Q: What does DFT-r2SCAN give for triclinic ZnCd₂Al₂S₆ in P1 (at the lattice parameters of ZnCd₂Al₂Se₆)?
A: The static dielectric constant is 9.6.

Task: estimate the DFT-r2SCAN result for monoclinic strontium metatantalate (SrTa₂O₆) in C2/m.
Answer: static dielectric constant 12.2
When SrTa2O6 (phase not stated) is measured, the static permittivity is 110.

Q: What does DFT-r2SCAN give for monoclinic CsCl₂ in C2/m (at the lattice parameters of CsBr₂)?
A: The static dielectric constant is 10.8.

Task: estimate the DFT-PBEsol result for trigonal InAl₂N₃ in P3m1 (biaxially strained by +2.25% in the (101̄0) plane) (remark: doubtful).
Answer: static dielectric constant 10.7